- hydroxylated α-cristobalite SiO2(101) (single silanols, 4.9 OH/nm²), surface O atom (bonded to Si, and to Hf of the adsorbate; 0.3 Å below the adsorbate-free surface's top heavy atom) beside the adsorbed product of the step O-Hf(NEtMe)3* + H2 → O-HfH(NEtMe)2* + HNEtMe (earlier: Hf(NEtMe)4 binds at O-H and loses NEtMe as HNEtMe), coverage 0.61 per nm²: r2SCAN on r2SCAN+rVV10 geometries (remark: the product may have lower forms) ground-state QTAIM charge of O -1.48 e, QTAIM charge of O in the presence of the core hole, including the hole's charge -0.84 e
- pristine am-InGaZnO4 surface, Al atom (in CH3AlCl; bonded to C and Cl, and to 2 O of the surface) of reacted AlMe2Cl (split into CH3AlCl (on O) and CH3 (on O)), coverage 0.86 per nm²: r2SCAN ΔSCF on r2SCAN+rVV10 geometries (remark: not checked against measurements; one small patch, and a learned potential made the glass; other products may be lower) Al 2p3/2 core-electron binding energy shift (ΔCEBE) relative to Al attached to 2 C and Cl in an isolated (CH3)2AlCl molecule -0.69 eV, initial-state part of the Al 2p3/2 shift (relative to Al bonded to 2 C and Cl in gaseous AlMe2Cl) 0.53 eV, final-state (screening) part of the Al 2p3/2 shift (relative to Al bonded to 2 C and Cl in gaseous AlMe2Cl) -1.22 eV
- free sheet of graphene, one impact of a neutral 35 eV Ar atom, incident along the normal, on a line that passes 1.10 Å from C at the top and 1.11 Å from C at the top, slab at 0 K: r2SCAN molecular dynamics (remark: one trajectory, not a mean) Ar projectile depth at deepest penetration (from the topmost host atom, positive downward) -0.51 Å, nearest approach of the impinging particle to any carbon atom 1.72 Å, peak recoil kinetic energy of any single C atom in the slab 3.63 eV
- otherwise H-terminated Si(001)-(2×1), reaction Cl* + H* → HCl(g) (recombinative desorption) at the two atoms of one dimer (Si-Cl and Ge-H), 2.36 nm² cell: r2SCAN+rVV10 (remark: this method missed its lab check on barriers; no saddle was found) Ea 2.70 eV
- O_i near the a-SiO2/a-InGaZnO4 interface, 1.6 Å into the amorphous SiO2 from interface 2, bonded to 2 O at charge +2, bonded to 2 Si at charge -2, Fermi level at the VBM of amorphous InGaZnO4, against O2 molecules: r2SCAN (remark: one site in one model; its depth differs with its charge; not checked against measurements) E^f (q = +1) 2.55 eV
- K single atom on pristine 1T-phase TiS2 monolayer, free-standing: RPBE on r2SCAN+rVV10 geometries (remark: the same calculation in r2SCAN+rVV10 missed its lab check) depth of the deepest binding site below the free-atom energy (positive if bound) 2.89 eV, transition-state energy relative to the isolated atom, for passage through the sheet 2.64 eV
- perovskite SrHfO3, (111) film at 0% biaxial strain, space group Pnma: PBEsol (remark: not checked against measurements) lowest non-acoustic phonon frequency at the gamma point (20-atom cell, LO-TO splitting omitted) 84 1/cm, highest optic-mode wavenumber at the Brillouin-zone centre (cell of 20 atoms, LO–TO splitting omitted) 808 1/cm
- AlN(0001) with its topmost Al atoms 75% NH2-capped and 25% NH3-capped, following MoOCl4 chemisorption via N-H* + MoOCl4 → N-MoOCl3* + HCl, reaction MoOCl3* + H2 → MoHOCl2* + HCl, 1.00 nm² cell, gas at 10 Pa: transition-state theory on optB88-vdW//r2SCAN+rVV10 (remark: not checked against measurements; the polar slab has an unscreened field; the precursor's own reaction is doubtful; the reference surface relaxed to a lower form) Arrhenius activation energy of the surface reaction starting from the adsorbed state at 250 °C 0.89 eV, log10[k(250 °C)/s⁻¹] for the adsorbed precursor state reacting 1.5, log kb (base 10, backward reaction, s⁻¹) at 250 °C 12.2, EA (Arrhenius) for volatile product desorption at 250 °C 0.57 eV, decadic logarithm of the rate constant for release of the gaseous product from the surface in s⁻¹ at 250 °C 9.8, log10 of the reaction probability at 250 °C -13.3